Calculated properties

According to r2SCAN+rVV10, a-Ge0.18Te0.66Se0.16 (remark: a learned potential made the glass) has a specific heat capacity in the harmonic approximation at 100 K of 0.179 J/(g K), a specific heat capacity in the harmonic approximation at 150 K of 0.202 J/(g K), a specific heat capacity in the harmonic approximation at 200 K of 0.212 J/(g K), a specific heat capacity in the harmonic approximation at 250 K of 0.217 J/(g K), a specific heat capacity in the harmonic approximation at 300 K of 0.220 J/(g K) and a specific heat capacity in the harmonic approximation at 400 K of 0.223 J/(g K). According to r2SCAN+rVV10, a-Si0.71Zr0.23P0.06O2.03 (remark: a learned potential made the glass; the cells have voids) has a specific heat capacity in the harmonic approximation at 500 K of 0.806 J/(g K) and a specific heat capacity in the harmonic approximation at 600 K of 0.854 J/(g K). At the r2SCAN+rVV10 level, amorphous B51N41H8 at 2.849 g/cm³ (remark: a learned potential made the glass) shows a specific heat capacity in the harmonic approximation at 100 K of 0.104 J/(g K), a specific heat capacity in the harmonic approximation at 150 K of 0.261 J/(g K), a specific heat capacity in the harmonic approximation at 200 K of 0.453 J/(g K), a specific heat capacity in the harmonic approximation at 250 K of 0.652 J/(g K), a specific heat capacity in the harmonic approximation at 300 K of 0.841 J/(g K) and a specific heat capacity in the harmonic approximation at 400 K of 1.16 J/(g K). At the r2SCAN+rVV10 level, amorphous As42Te39Se19 (remark: a learned potential made the glass) shows a specific heat capacity in the harmonic approximation at 100 K of 0.196 J/(g K), a specific heat capacity in the harmonic approximation at 150 K of 0.225 J/(g K), a specific heat capacity in the harmonic approximation at 200 K of 0.239 J/(g K), a specific heat capacity in the harmonic approximation at 250 K of 0.246 J/(g K), a specific heat capacity in the harmonic approximation at 300 K of 0.249 J/(g K) and a specific heat capacity in the harmonic approximation at 400 K of 0.254 J/(g K). At the r2SCAN+rVV10 level, amorphous silicon aluminum oxynitride (Al/(Si+Al) = 0.1, N/(N+O) = 0.9) (remark: a learned potential made the glass) shows a specific heat capacity in the harmonic approximation at 500 K of 0.959 J/(g K) and a specific heat capacity in the harmonic approximation at 600 K of 1.03 J/(g K). At the r2SCAN+rVV10 level, amorphous Hf56Al35Si9 oxynitride with 30% N (remark: a learned potential made the glass) shows a specific heat capacity in the harmonic approximation at 100 K of 0.125 J/(g K), a specific heat capacity in the harmonic approximation at 150 K of 0.193 J/(g K), a specific heat capacity in the harmonic approximation at 200 K of 0.251 J/(g K), a specific heat capacity in the harmonic approximation at 250 K of 0.296 J/(g K), a specific heat capacity in the harmonic approximation at 300 K of 0.331 J/(g K) and a specific heat capacity in the harmonic approximation at 400 K of 0.379 J/(g K). According to r2SCAN+rVV10, amorphous hafnium silicon aluminum oxynitride (Si/(Hf+Si+Al) = 0.34, Al/(Hf+Si+Al) = 0.11, N/(N+O) = 0.5) (remark: a learned potential made the glass) has a specific heat capacity in the harmonic approximation at 100 K of 0.123 J/(g K), a specific heat capacity in the harmonic approximation at 150 K of 0.187 J/(g K), a specific heat capacity in the harmonic approximation at 200 K of 0.242 J/(g K), a specific heat capacity in the harmonic approximation at 250 K of 0.287 J/(g K), a specific heat capacity in the harmonic approximation at 300 K of 0.322 J/(g K) and a specific heat capacity in the harmonic approximation at 400 K of 0.371 J/(g K). According to r2SCAN+rVV10, a-Sn0.58In0.42O1.79 (remark: a learned potential made the glass) has a specific heat capacity in the harmonic approximation at 500 K of 0.429 J/(g K) and a specific heat capacity in the harmonic approximation at 600 K of 0.443 J/(g K). According to r2SCAN+rVV10, a-Zr0.67Ta0.33O2.165 (remark: a learned potential made the glass) has a specific heat capacity in the harmonic approximation at 100 K of 0.152 J/(g K), a specific heat capacity in the harmonic approximation at 150 K of 0.235 J/(g K), a specific heat capacity in the harmonic approximation at 200 K of 0.299 J/(g K), a specific heat capacity in the harmonic approximation at 250 K of 0.346 J/(g K), a specific heat capacity in the harmonic approximation at 300 K of 0.381 J/(g K) and a specific heat capacity in the harmonic approximation at 400 K of 0.426 J/(g K). At the r2SCAN+rVV10 level, a-Hf0.68Zr0.23Al0.09O1.955 (remark: a learned potential made the glass) shows a specific heat capacity in the harmonic approximation at 100 K of 0.126 J/(g K), a specific heat capacity in the harmonic approximation at 150 K of 0.192 J/(g K), a specific heat capacity in the harmonic approximation at 200 K of 0.245 J/(g K), a specific heat capacity in the harmonic approximation at 250 K of 0.284 J/(g K), a specific heat capacity in the harmonic approximation at 300 K of 0.314 J/(g K) and a specific heat capacity in the harmonic approximation at 400 K of 0.351 J/(g K). At the r2SCAN+rVV10 level, a-Si–N (88 at.% Si and 12 at.% N, ρ = 2.424 g/cm³) (remark: a learned potential made the glass) shows a specific heat capacity in the harmonic approximation at 100 K of 0.278 J/(g K), a specific heat capacity in the harmonic approximation at 150 K of 0.444 J/(g K), a specific heat capacity in the harmonic approximation at 200 K of 0.571 J/(g K), a specific heat capacity in the harmonic approximation at 250 K of 0.660 J/(g K), a specific heat capacity in the harmonic approximation at 300 K of 0.724 J/(g K) and a specific heat capacity in the harmonic approximation at 400 K of 0.804 J/(g K). According to r2SCAN+rVV10, amorphous Ge5Se50Te45 (remark: a learned potential made the glass) has a specific heat capacity in the harmonic approximation at 100 K of 0.195 J/(g K), a specific heat capacity in the harmonic approximation at 150 K of 0.219 J/(g K), a specific heat capacity in the harmonic approximation at 200 K of 0.231 J/(g K), a specific heat capacity in the harmonic approximation at 250 K of 0.236 J/(g K), a specific heat capacity in the harmonic approximation at 300 K of 0.240 J/(g K) and a specific heat capacity in the harmonic approximation at 400 K of 0.243 J/(g K). According to r2SCAN+rVV10, a-Zr0.6Ta0.4O2.2 (remark: a learned potential made the glass) has a specific heat capacity in the harmonic approximation at 500 K of 0.436 J/(g K) and a specific heat capacity in the harmonic approximation at 600 K of 0.452 J/(g K). At the r2SCAN+rVV10 level, amorphous silicon lanthanum oxynitride (La/(Si+La) = 0.35, N/(N+O) = 0.43) (remark: a learned potential made the glass) shows a specific heat capacity in the harmonic approximation at 500 K of 0.576 J/(g K) and a specific heat capacity in the harmonic approximation at 600 K of 0.607 J/(g K). At the r2SCAN+rVV10 level, a-Ga0.89Sn0.11O1.55 (remark: a learned potential made the glass) shows a specific heat capacity in the harmonic approximation at 100 K of 0.192 J/(g K), a specific heat capacity in the harmonic approximation at 150 K of 0.291 J/(g K), a specific heat capacity in the harmonic approximation at 200 K of 0.368 J/(g K), a specific heat capacity in the harmonic approximation at 250 K of 0.427 J/(g K), a specific heat capacity in the harmonic approximation at 300 K of 0.472 J/(g K) and a specific heat capacity in the harmonic approximation at 400 K of 0.530 J/(g K). At the r2SCAN+rVV10 level, a-Ge0.13Te0.08Se0.53S0.26 (remark: a learned potential made the glass) shows a specific heat capacity in the harmonic approximation at 500 K of 0.348 J/(g K) and a specific heat capacity in the harmonic approximation at 600 K of 0.350 J/(g K).